Computed values

1. second intermediate in the aqueous cleavage of the Si-O bond of Si(OH)3-OZr(OH)3 (a cluster model of a silicate of Zr) by water (helped by H3PO4), 3 further explicit waters, etchant at 1 mol/L, associative path; at this point: adduct: B3LYP-D4/C-PCM Si(central)–O(leaving) bond length 1.720 Å
2. first intermediate in the aqueous cleavage of the Si-O bond of Si(OH)3-OSi(OH)3 (a cluster model of SiO2) by HF with HCl, 3 further explicit waters, etchant at 1 mol/L, its parts already together, associative path; at this point: adduct: B3LYP-D4/C-PCM Si(central)–O(leaving) bond length 1.711 Å, d(Si–F) of the new bond 1.741 Å, angle of the new bond relative to the bond to the leaving group 177 °
3. first transition state in the aqueous cleavage of the Si-O bond of Si(OH)-O at a corner of the prism Si6O9, on the edge between its two triangles, whose other corners bear H (a cluster model of SiO2) by OH⁻, 3 further explicit waters, etchant at 1 mol/L, associative path; at this point: Si-O forms and H transfer: B3LYP-D4/C-PCM Si(central)–O(leaving) bond length 1.642 Å, imaginary-mode frequency νi (magnitude) 210 cm⁻¹, bond-forming Si–O distance 2.513 Å, attack angle relative to the bond to the leaving group 83 °
4. the first intermediate in the aqueous cleavage of the Si-O bond of Si(OSiH3)2F-OSiH3 (a cluster model of SiO2) by H2SO4, 3 further explicit waters, etchant at 1 mol/L, its parts already together, associative path; at this point: adduct: B3LYP-D4/C-PCM Si(central)–O(leaving) bond length 1.656 Å
5. second intermediate in the aqueous cleavage of the Si-O bond of SiF3-OSi(OSiH3)3 (a cluster model of SiO2) by HF with H3O⁺, 3 further explicit waters, etchant at 1 mol/L, its parts already together, associative path; at this point: adduct: B3LYP-D4/C-PCM Si(central)–O(leaving) bond length 1.770 Å
6. the first intermediate in the aqueous cleavage of the Si-O bond of Si(OH)F2-OSiH3 (a cluster model of SiO2) by HF with acetic acid, 3 further explicit waters, etchant at 1 mol/L, its parts already together, associative path; at this point: adduct: B3LYP-D4/C-PCM Si(central)–O(leaving) bond length 1.662 Å
7. 2nd TS of Si-O scission in SiO₂ wet etching (etchant HF, water solvent, cluster model Si(OSiH₃)F₂-OSiH₃), 6 further explicit waters, etchant at 1 mol/L, associative path; at this point: Si-O forms: B3LYP-D4/C-PCM Si(central)–O(leaving) bond length 1.717 Å, imaginary-mode frequency νi (magnitude) 50 cm⁻¹, bond-forming Si–O distance 3.084 Å, attack angle relative to the bond to the leaving group 77 °
8. the second intermediate in the aqueous cleavage of the Si-O bond of SiH(OH)2-OSiH3 (a cluster model of hydrogen silsesquioxane) by HF with H3O⁺, 3 further explicit waters, etchant at 1 mol/L, its parts already together, associative path; at this point: adduct: B3LYP-D4/C-PCM Si(central)–O(leaving) bond length 2.025 Å, d(Si–F) of the new bond 1.681 Å, angle of the new bond relative to the bond to the leaving group 179 °
9. third transition state in the aqueous cleavage of the Si-O bond of Si(OSiH3)2(NH2)-OSiH3 (a cluster model of silicon oxynitride) by HF, 3 further explicit waters, etchant at 1 mol/L, associative path; at this point: 3 H transfers: B3LYP-D4/C-PCM Si(central)–O(leaving) bond length 1.747 Å, imaginary-mode frequency νi (magnitude) 558 cm⁻¹
10. the second transition state in the aqueous cleavage of the Si-O bond of Si(C2H5)(OH)2-OSiH3 (a cluster model of a low-k film or a silane's monolayer) by HF2⁻, 3 further explicit waters, etchant at 1 mol/L, associative path; at this point: Si-O breaks and H transfer: B3LYP-D4/C-PCM Si(central)–O(leaving) bond length 2.240 Å, imaginary-mode frequency νi (magnitude) 118 cm⁻¹
11. fourth transition state in the aqueous cleavage of the Si-O bond of Si(OH)2-O in the ring Si(OH)2O(Si(OH)2O)3 (a cluster model of SiO2) by HF with H3O⁺, 3 further explicit waters, etchant at 1 mol/L, its parts already together, associative path; at this point: Si-O breaks: B3LYP-D4/C-PCM Si(central)–O(leaving) bond length 2.188 Å, imaginary-mode frequency νi (magnitude) 92 cm⁻¹
12. fourth transition state in the aqueous cleavage of the Si-O bond of SiF3-OSi(OH)3 (a cluster model of SiO2) by HF2⁻, 3 further explicit waters, etchant at 1 mol/L, associative path; at this point: Si-O breaks: B3LYP-D4/C-PCM Si(central)–O(leaving) bond length 3.148 Å, imaginary-mode frequency νi (magnitude) 44 cm⁻¹
13. fourth intermediate in the aqueous cleavage of the Si-O bond of SiF3-OSi(OH)3 (a cluster model of SiO2) by HF with H3PO4, 3 further explicit waters, etchant at 1 mol/L, its parts already together, associative path; at this point: adduct: B3LYP-D4/C-PCM Si(central)–O(leaving) bond length 1.985 Å
14. first transition state in the aqueous cleavage of the Si-O bond of Si(OH)2F-OSiH3 (a cluster model of SiO2) by HO2⁻ (keeping its O-O bond), 3 further explicit waters, etchant at 1 mol/L, associative path; at this point: Si-O forms: B3LYP-D4/C-PCM Si(central)–O(leaving) bond length 1.640 Å, imaginary-mode frequency νi (magnitude) 151 cm⁻¹, bond-forming Si–O distance 2.327 Å, attack angle relative to the bond to the leaving group 83 °
15. second transition state in the aqueous cleavage of the Si-O bond of Si(OH)3-OZr(OH)3 (a cluster model of a silicate of Zr) by H3PO4, 3 further explicit waters, etchant at 1 mol/L, associative path; at this point: Si-O breaks: B3LYP-D4/C-PCM Si(central)–O(leaving) bond length 2.326 Å, imaginary-mode frequency νi (magnitude) 141 cm⁻¹
16. 2nd TS of Si-O scission in SiO₂ wet etching (etchant HF, water solvent, cluster model Si(OSiH₃)₂Cl-OSiH₃), 3 further explicit waters, etchant at 1 mol/L, associative path; at this point: H transfer: B3LYP-D4/C-PCM Si(central)–O(leaving) bond length 1.847 Å, imaginary-mode frequency νi (magnitude) 244 cm⁻¹
17. 2nd TS of Si-O scission in SiO₂ wet etching (etchant H₂SO₄, water solvent, cluster model Si(OH)₂F-OSi(OH)₃), 3 further explicit waters, etchant at 1 mol/L, its parts already together, associative path; at this point: H transfer: B3LYP-D4/C-PCM Si(central)–O(leaving) bond length 1.916 Å, imaginary-mode frequency νi (magnitude) 575 cm⁻¹
18. third transition state in the aqueous cleavage of the Si-O bond of Si(OH)3-OB(OH)3⁻ (a cluster model of borosilicate glass) by F⁻, 3 further explicit waters, etchant at 1 mol/L, associative path; at this point: Si-O breaks: B3LYP-D4/C-PCM (remark: continuum solvation is poor at so high a charge) Si(central)–O(leaving) bond length 2.189 Å, imaginary-mode frequency νi (magnitude) 132 cm⁻¹
19. second saddle point along the reaction coordinate for Si–O cleavage by HF₂⁻ in water (SiO₂ modeled as a SiF₃-OSiH₃ cluster), 3 further explicit waters, etchant at 1 mol/L, associative path; at this point: Si-F forms and 2 H transfers: B3LYP-D4/C-PCM Si(central)–O(leaving) bond length 1.693 Å, imaginary-mode frequency νi (magnitude) 47 cm⁻¹, bond-forming Si–F distance 2.696 Å, attack angle relative to the bond to the leaving group 78 °
20. the first transition state in the aqueous cleavage of the Si-O bond of SiF3-OB(OH)3⁻ (a cluster model of borosilicate glass) by OH⁻, 3 further explicit waters, etchant at 1 mol/L, associative path; at this point: Si-O forms and H transfer: B3LYP-D4/C-PCM (remark: continuum solvation is poor at so high a charge) Si(central)–O(leaving) bond length 1.562 Å, imaginary-mode frequency νi (magnitude) 119 cm⁻¹, bond-forming Si–O distance 2.613 Å, attack angle relative to the bond to the leaving group 83 °
21. gaseous SiOClBr, name: bromochlorooxosilicon: ωB97X-D3(BJ) distance between the silicon and oxygen atoms 1.506 Å, distance between the silicon and chlorine atoms 2.004 Å, distance between the silicon and bromine atoms 2.159 Å, Br-Si-Cl bond angle 109 °, Br-Si-O bond angle 126 °, Cl-Si-O bond angle 126 °
22. second intermediate in the aqueous cleavage of the Si-O bond of Si(CH=CH2)(OH)2-OSiH3 (a cluster model of a low-k film or a silane's monolayer) by HF, 3 further explicit waters, etchant at 1 mol/L, associative path; at this point: adduct: B3LYP-D4/C-PCM Si(central)–O(leaving) bond length 1.938 Å, d(Si–F) of the new bond 1.709 Å, angle of the new bond relative to the bond to the leaving group 174 °
23. second transition state in the aqueous cleavage of the Si-O bond of Si(OSi(OH)3)2(OH)-OSi(OH)3 (a cluster model of SiO2) by F⁻, 3 further explicit waters, etchant at 1 mol/L, associative path; at this point: Si-O breaks: B3LYP-D4/C-PCM Si(central)–O(leaving) bond length 2.375 Å, imaginary-mode frequency νi (magnitude) 175 cm⁻¹
24. first intermediate in the aqueous cleavage of the Si-O bond of Si(OPO(OH)2)(OSiH3)2-OSiH3 (a cluster model of SiO2) by acid hydrolysis with H3O⁺, 3 further explicit waters, etchant at 1 mol/L, associative path; at this point: adduct: B3LYP-D4/C-PCM Si(central)–O(leaving) bond length 1.653 Å